Calculated properties

Calculations on a Ga atom (bonded to 5 O at 1.85 to 2.02 Å) (the 3rd highest in coupling of 3 such) in amorphous Ga₂O₃ (pristine, quenched model 2) with HSE06 on r2SCAN geometries (remark: such values missed their lab check; a learned potential made the glass) yield a quadrupole coupling C_Q of ⁷¹Ga of -16.0 MHz.

Calculations on the gas-phase reaction Zr(NHtBu)4 → Zr(NH2)(NHtBu)3 + Me2C=CH2 with transition-state theory on PBE0-D3(BJ) (remark: not checked against measurements) yield a log10 of the high-pressure rate constant in s⁻¹ (200 °C) of -16.4, a log10 of the high-pressure rate constant in s⁻¹ (300 °C) of -11.2 and a log10 of the high-pressure rate constant in s⁻¹ (400 °C) of -7.5.

Calculations on As in place of one Ru atom 2.3 Å below the stepped Ru(10-15) surface with RPBE on rescaled rev-vdW-DF2 geometries (remark: the same calculation in rev-vdW-DF2 missed its lab check on pure metals) yield a substitution energy (As taken from gaseous AsH3 minus 3/2 H2, Ru returned to solid Ru) of 0.11 eV and a segregation energy (from the like site 3.9 Å deep, negative if this site is favored) of -0.34 eV.

With r2SCAN+rVV10, we obtain for SF6 adsorbed on chlorinated rutile TiO2(110), with 2.6 terminal Cl and 2.6 bridging Cl per nm² (coverage 0.87 per nm², intact) a deformation energy of the surface of 0.02 eV, a deformation energy of the adsorbate of 0.03 eV, an interaction energy of the deformed adsorbate and surface of -0.55 eV and a nonlocal dispersion term of the adsorption energy of -0.36 eV.

Calculations on a Ga atom (bonded to 4 O; 3.61 Å from the defect) at an O vacancy (charge 0; the missing O was bonded to 3 In; nearest metals In at 1.7 Å, In at 2.1 Å, In at 2.4 Å, Ga at 2.9 Å and Ga at 3.5 Å) in amorphous InGaZnO₄ cooled from the melt at 3 K/ps with DFT-r2SCAN (remark: not checked against measurements; a learned potential made the glass; with the core hole its sign may differ) yield an initial-state Ga 1s binding-energy shift (relative to its element's mean in the defect-free film) of 0.04 eV and an initial-state Ga 1s binding-energy shift (relative to the same atom without the defect) of 0.04 eV.

With r2SCAN+rVV10, we obtain for one CO2 molecule in amorphous SiC:H dielectric whose H atomic fraction is 42% (represented by Si₄₀C₄₄H₆₀) (closest guest–host pair C···H at 2.00 Å, in one cell's bottleneck centred 1.48 Å from the nearest atom of the glass without the guest) (remark: not checked against measurements; the glass is a bond-switching model; for the intact gas, which may also react with the glass) a barrier to permeation (highest point of the easiest path through the glass, relative to the free gas) of 0.82 eV, a barrier to diffusion (highest point of the easiest path through the glass, relative to the lowest site) of 1.21 eV and a zero-point correction to the barrier to permeation of 0.04 eV.

With harmonic transition-state theory on RPBE//rev-vdW-DF2, we obtain for the reaction H₂O* + Cl* → HCl* + OH* on Ni-terminated δ-Ni₂Si(100) (axes b < a < c) a log10 of the backward rate constant in s⁻¹ (300 °C, per site at unit coverages) of 12.2.

With r2SCAN+rVV10, we obtain for the band of the rock of CH3 bonded to Si (the highest in wavenumber of 3 such; 2 modes per cell) at the reacting site after the step O-H* + O-SiMe2(NMe2)* → (O)2SiMe2* + HNMe2 (earlier: SiMe2(NMe2)2 binds at O-H and loses NMe2 as HNMe2) on amorphous SiO₂ with 4.1 OH/nm² (cell covering 1.5 square nanometres) (remark: one small patch, and a learned potential made the glass; the product may have lower forms) a share of the named motion in the band of 53 %.

Calculations on the reaction Si-H* + SiHCl3 → Si-SiHCl2* + HCl on Si(110), with one H on each top Si atom (1.25 nm² cell, gas at 10 Pa) with transition-state theory on rev-vdW-DF2//r2SCAN+rVV10 (remark: this method missed its lab check on sticking probabilities; with estimated vibrations) yield a log10 of the net rate per site in s⁻¹, ignoring competing reactions (150 °C) of -25.5, a log10 of the net rate per site in s⁻¹, ignoring competing reactions (250 °C) of -20.6, a log10 of the net rate per site in s⁻¹, ignoring competing reactions (350 °C) of -17.3 and a log10 of the net rate per site in s⁻¹, ignoring competing reactions (450 °C) of -14.8.

With r2SCAN ΔSCF on r2SCAN+rVV10 geometries, we obtain for a surface Ti atom (bonded to H and 8 Si, and to C of the adsorbate; 0.1 Å above the adsorbate-free surface's top heavy atom) beside intact adsorbed GaMe3 on bare C54-TiSi2(001) (coverage 0.64 per nm²) (remark: its lab check passed, but had no case like this; the thin slab distorts; the surface is metastable, as it has a lower form; at best metastable, as a reacted form is lower) a core-level Ti 2p3/2 binding-energy shift (relative to the substrate's own line) of 0.67 eV, an initial-state part of the Ti 2p3/2 shift (relative to the substrate's own line) of 1.04 eV and a final-state (screening) part of the Ti 2p3/2 shift (relative to the substrate's own line) of -0.37 eV.

Calculations on P21/c HfO₂ with 6.25% of the cations replaced by Ce (lattice-matched to the polar phase's (001) plane under -3% biaxial strain, own minimum-energy orientation, cation disorder from a single Hf₃₀Ce₂O₆₄ SQS) with DFT-PBEsol (remark: not checked against measurements) yield a mean static permittivity (at fixed strain) of 18.1, a static permittivity normal to the film (at fixed strain, with its long axis along the film's normal and its twofold axis in the film's plane) of 15.8, a mean optical permittivity of 5.16, a lowest principal static permittivity (at fixed strain) of 15.5, a middle principal static permittivity (at fixed strain) of 18.7 and a highest principal static permittivity (at fixed strain) of 20.2.

Calculations on an Al atom (bonded to 4 O at 1.74 to 1.85 Å; 2.1 Å from the defect's centre; 4.1 Å into the amorphous Al2O3 from the interface at the Ga face (0001) of GaN) at an O vacancy (charge +2; 3.6 Å into the amorphous Al2O3 from the interface at the Ga face (0001) of GaN) in a stack of (0001) GaN capped with Al₂O₃ with PBEsol ΔSCF on HSE06 geometries (remark: atoms' shifts narrowly missed their lab check; one small model of the interface; the glass has partly ordered; includes a wider rearrangement of the stack; the frozen core made Al's shifts 12% off in test molecules) yield a core-level Al 2p binding-energy shift (relative to the same atom without the defect) of 1.17 eV, an initial-state part of the Al 2p shift (relative to the same atom without the defect) of 1.18 eV and a final-state (screening) part of the Al 2p shift (relative to the same atom without the defect) of -0.01 eV.